DFT results

r²SCAN run on L12 NbRu3 (space group #221), at 7.5 GPa finished: bulk modulus = 323 GPa
MACE-MPA-0 (machine-learned potential) run on Fe3Rh2Co3Ga2 (space group #99) finished: bulk modulus = 192 GPa
r²SCAN run on NbTiN2 (space group P4/mmm), on the lattice of HfTiN2 finished: bulk modulus = 250 GPa
PBE run on Zn4GeSiO8 (space group I-4) finished: bulk modulus = 123 GPa
PBE+D3(BJ) run on InN finished: bulk modulus = 128 GPa [measured: bulk modulus = 126 GPa (wurtzite)]
PET-OMAD-S (machine-learned potential) run on SbNbAs2I2 (space group #44) finished: bulk modulus = 16 GPa
PET-MAD-S 1.6 (machine-learned potential) run on NaCl-type LaP finished: bulk modulus = 78 GPa [measured: bulk modulus = 67 GPa]
PBE run on 2H-GaAs finished: bulk modulus = 60 GPa [measured: GaAs (F-43m): bulk modulus = 75.4 GPa (298 K, adiabatic)]
SevenNet-0 (machine-learned potential) run on Ag5CuSn2 (space group #6) finished: bulk modulus = 78 GPa
MACE-MPA-0 (machine-learned potential) run on HfSi2 (space group #70) finished: bulk modulus = 144 GPa
PET-OMat-S (machine-learned potential) run on Cd2HfGeO6 (space group #146) finished: bulk modulus = 170 GPa
PET-MAD-S 1.6+D3(BJ) (machine-learned potential) run on wurtzite GaN (space group P63mc) finished: bulk modulus = 193 GPa [measured: bulk modulus = 195 GPa (wurtzite)]